According to r²SCAN+rVV10, Ge2As2Te5 (space group P-3m1) has a mean electron effective mass of 0.09 electron masses.

At the r2SCAN level, monoclinic intermetallic Ti4VPd (space group C2/m, monoclinic) (remark: metallic, and in good metals electrons carry most of the heat) shows a bulk over shear modulus of 2.12, a longitudinal sound speed of 6.01 km/s, a transverse sound speed of 3.24 km/s, a mean sound speed of 3.61 km/s, a Debye temperature of 426 K and a minimum lattice thermal conductivity of 1.1 W/(m K).

According to r2SCAN, Li2CrZrS4 (space group P2/m) has a volume of 17.2 Å³ per atom.

At the r2SCAN level, orthorhombic intermetallic Zr2RhPt (space group Amm2, orthorhombic) shows a bulk modulus of 172 GPa.

At the r²SCAN+rVV10 level, orthorhombic In5P3Te3 (space group Pmm2, orthorhombic) shows a reflectance (450 nm) of 36 %, a reflectance (550 nm) of 35 %, a reflectance (633 nm) of 33 % and a reflectance (650 nm) of 34 %.

At the r²SCAN+U shifted to the HSE06 gap level, rhombohedral Ba3Mn2RuO9 (barium manganese ruthenium oxide) (space group R3m, rhombohedral) shows a refractive index at 589 nm (across c) of 2.46 and a refractive index at 589 nm (along c) of 2.75.

According to r²SCAN+U, trigonal RbFe(SO4)2 (space group P-3, trigonal) has an electron density of states mass of 14 m_e, an effective density of conduction states at 300 K of 1.2e+21 per cm³, a distance to the next conduction band of its spin of 0.01 eV, a hole mass of 6.8 m_e, a hole density of states mass of 6.9 m_e and an effective density of valence states at 300 K of 4.6e+20 per cm³.

According to r²SCAN+U+rVV10, trigonal KHgMnBr6 (potassium mercury manganese bromide) (space group P-31c, trigonal) has a plasma frequency of 0.51 eV, a rms Fermi velocity of 0.71 ×10⁵ m/s, a resistivity times mean free path of 150 ×10⁻¹⁶ Ω m², a lowest plasma frequency of 0.13 eV, a highest plasma frequency of 0.61 eV and a resistivity times mean free path along best axis of 104 ×10⁻¹⁶ Ω m².

According to r2SCAN, monoclinic CuCoTe4 (copper cobalt telluride) (space group C2/m, monoclinic) has a states at the Fermi level of 0.38 per eV per atom.

According to r2SCAN, orthorhombic LiTiON (space group Pmmn, orthorhombic) has an energy above hull of 12 meV/atom, a cohesive energy of 5.71 eV/atom and a density of 3.88 g/cm³.

At the r²SCAN+U level, K2CdFeF6 (space group I4/mmm) shows a net magnetic moment of 0.00 μB per atom.

According to r2SCAN, orthorhombic intermetallic MoNiPt (space group Imm2, orthorhombic) has a states at the Fermi level of 0.64 per eV per atom.

At the r2SCAN level, rhombohedral ScPtAl4Ge2 (scandium platinum aluminum germanide) (space group R-3m, rhombohedral) shows an interband ε2 (3 eV) of 13 and an interband ε2 (5 eV) of 12.

At the r2SCAN level, hexagonal Nb4AuC2As (space group P-6m2, hexagonal) shows an interband ε2 (0.5 eV) of 49, an interband ε2 (0.75 eV) of 55, an interband ε2 (1 eV) of 52, an interband ε2 (1.25 eV) of 44, an interband ε2 (1.5 eV) of 33 and an interband ε2 (2 eV) of 18.

At the r2SCAN level, tetragonal intermetallic PtBe12 (space group I4/mmm, tetragonal) shows a mean Bader basin volume (Pt) of 24.5 Å³ and a mean Bader basin volume (Be) of 3.1 Å³.

At the r²SCAN+rVV10 level, Rb3KPo2 (space group P-4m2) shows a volume of 52.4 Å³ per atom.